Calculated properties

hollandite-type Ru₄RbO₈ (+3.6% (001) biaxial strain, out-of-plane dimension fixed) was studied in PBEsol, where its average nearest-neighbor distance equals 2.066 Å, its d_min(Ru–first shell) equals 1.955 Å and its maximum distance from Ru to its first-shell neighbors equals 2.049 Å.
NbTaP₂ (P-6m2, No. 187) (+2.25% (0001) biaxial strain, out-of-plane dimension fixed) was studied in PBEsol, where its average nearest-neighbor distance equals 2.554 Å, its d_min(Nb–first shell) equals 2.554 Å and its maximum distance from Nb to its first-shell neighbors equals 2.554 Å.
An atomically thin sheet of WSSe was studied in PBE, where its average nearest-neighbor distance equals 2.475 Å, its vertical height h between the lowest and highest atoms equals 3.318 Å, its unit-cell parameter a equals 3.238 Å and its W-site bond length averaged over the 6 nearest neighbours equals 2.501 Å.
Na4MoWO8 (F-43m) (+2.4% uniaxial strain along [110], other dimensions held) was studied in r2SCAN, where its average nearest-neighbor distance equals 1.955 Å, its d_min(Mo–first shell) equals 1.779 Å and its maximum distance from Mo to its first-shell neighbors equals 1.779 Å.
Ge2Bi2Te5 (Cm) (+2% biaxial strain in the (100) plane, other dimensions held) was studied in PBE, where its average nearest-neighbor distance equals 2.875 Å, its d_min(Te–first shell) equals 2.740 Å and its maximum distance from Te to its first-shell neighbors equals 3.552 Å.
An atomically thin sheet of TaHfS₂Te₂ (in-plane strain: +1%, biaxial) was studied in r2SCAN, where its average nearest-neighbor distance equals 2.605 Å, its vertical height h between the lowest and highest atoms equals 3.754 Å, its d_min(Te–first shell) equals 2.823 Å and its maximum distance from Te to its first-shell neighbors equals 2.875 Å.
SrAlSn (P-6m2) (on the lattice of SrAlGe) was studied in PBEsol, where its average nearest-neighbor distance equals 2.783 Å and its Sn-site bond length averaged over the 3 nearest neighbours equals 2.475 Å.
Within PBEsol, Al₂CuTi (Cmmm, No. 65) (in the unit cell of TiTaAl₂) is found to have an average nearest-neighbor distance of 2.798 Å and a Cu-site bond length averaged over the 12 nearest neighbours of 2.832 Å.
Within PBE, TiZr₂HfO₈ (I-4, No. 82) (+1.5% (110) biaxial strain, out-of-plane dimension fixed) is found to have an average nearest-neighbor distance of 1.988 Å, a d_min(Ti–first shell) of 1.860 Å and a maximum distance from Ti to its first-shell neighbors of 1.879 Å.
Within r2SCAN, Ir₂CaAs₂ (I4/mmm, No. 139) (in the unit cell of CaCo₂As₂) is found to have an average nearest-neighbor distance of 2.519 Å and an Ir-site bond length averaged over the 4 nearest neighbours of 2.418 Å.
Within PBE, zinc silicon nitride (ZnSiN₂) (Pna2₁, No. 33) (in the unit cell of ZnGeN₂) is found to have an average nearest-neighbor distance of 1.881 Å and a Si-site bond length averaged over the 4 nearest neighbours of 1.807 Å.
face-centered cubic cobalt metal (uniaxially strained by +1.5% along [111], zero transverse strain) was studied in PBE, where its average nearest-neighbor distance equals 2.491 Å, its d_min(Co–first shell) equals 2.491 Å and its maximum distance from Co to its first-shell neighbors equals 2.516 Å.
Within PBE, SrCuO2 (Cmcm) (-1.5% biaxial strain in the (001) plane, other dimensions held) is found to have an average nearest-neighbor distance of 2.023 Å, a d_min(O–first shell) of 1.887 Å and a maximum distance from O to its first-shell neighbors of 1.998 Å.
Within PBE, ZrO2 (P42/nmc) (+3% biaxial strain in the (110) plane, other dimensions held) is found to have an average nearest-neighbor distance of 2.083 Å, a d_min(Zr–first shell) of 2.083 Å and a maximum distance from Zr to its first-shell neighbors of 2.083 Å.
Within PBEsol, Ta₅SbAs₃ (Cm, No. 8) (+2% (001) biaxial strain, out-of-plane dimension fixed) is found to have an average nearest-neighbor distance of 2.681 Å, a d_min(As–first shell) of 2.630 Å and a maximum distance from As to its first-shell neighbors of 2.886 Å.
Within PBEsol, Nb₂TaN₃ (P-6m2, No. 187) (uniaxially strained by +2% along [11-20], zero transverse strain) is found to have an average nearest-neighbor distance of 2.217 Å, a d_min(Ta–first shell) of 2.215 Å and a maximum distance from Ta to its first-shell neighbors of 2.230 Å.
MoWVSi₆ (Fmm2, No. 42) (+2.25% [100]/[010] shear strain) was studied in PBE, where its average nearest-neighbor distance equals 2.583 Å, its d_min(Mo–first shell) equals 2.584 Å and its maximum distance from Mo to its first-shell neighbors equals 2.634 Å.
Mo₃WN₄ (C2/m, No. 12) (+6.75% [100]/[010] shear strain) was studied in r2SCAN, where its average nearest-neighbor distance equals 2.116 Å, its d_min(Mo–first shell) equals 2.116 Å and its maximum distance from Mo to its first-shell neighbors equals 2.275 Å.
An atomically thin sheet of ReMoS₄ (in-plane strain: +1.5%, biaxial) was studied in PBEsol, where its average nearest-neighbor distance equals 2.379 Å, its vertical height h between the lowest and highest atoms equals 3.230 Å, its d_min(S–first shell) equals 2.363 Å and its maximum distance from S to its first-shell neighbors equals 2.448 Å.
Within LDA, NaKH₂ (P4/mmm, No. 123) (+4.5% [110]/[001] shear strain) is found to have an average nearest-neighbor distance of 2.576 Å, a d_min(Na–first shell) of 2.576 Å and a maximum distance from Na to its first-shell neighbors of 2.579 Å.
WNbO₄ (P2₁/c, No. 14) (+1.5% [010]/[001] shear strain) was studied in PBE, where its average nearest-neighbor distance equals 2.035 Å, its d_min(Nb–first shell) equals 2.067 Å and its maximum distance from Nb to its first-shell neighbors equals 2.122 Å.
An atomically thin sheet of tin(IV) sulfide (SnS₂) (uniaxial Δa/a0 = +1%, with a the shortest lattice vector) was studied in PBEsol, where its average nearest-neighbor distance equals 2.562 Å, its vertical height h between the lowest and highest atoms equals 2.939 Å, its d_min(Sn–first shell) equals 2.562 Å, its maximum distance from Sn to its first-shell neighbors equals 2.576 Å and its in-plane transverse strain equals -0.242 %.
SnNiCu₂ (Pmmn, No. 59) (+4.5% (001) biaxial strain, out-of-plane dimension fixed) was studied in PBEsol, where its average nearest-neighbor distance equals 2.651 Å, its d_min(Ni–first shell) equals 2.647 Å and its maximum distance from Ni to its first-shell neighbors equals 2.811 Å.
Within PBEsol, GaInY₆C₂ (Fm-3m, No. 225) (in the unit cell of Y₆AlGaC₂) is found to have an average nearest-neighbor distance of 2.611 Å and an In-site bond length averaged over the 12 nearest neighbours of 3.410 Å.